DFT results

Ta4CN (space group P-3m1), anion: N
functional: r2SCAN+rVV10
ΔE_rxn for hydrolytic decomposition yielding NH₃: -1.01 eV per H₂O